Calculated properties

PBEsol predicts that a single Ru adatom on Cu(100) with 0.25 ML Mn substituted into the top layer (remark: functionals disagree on its spin; the added element's arrangement is assumed) has an energy change on exchange with a surface atom of -0.923 eV.
r²SCAN+rVV10 predicts that an individual Mo ad-atom on Mo(110) whose topmost layer has one in four atoms replaced by In (remark: the added element's arrangement is assumed) has an energy change on exchange with a surface atom of -1.188 eV.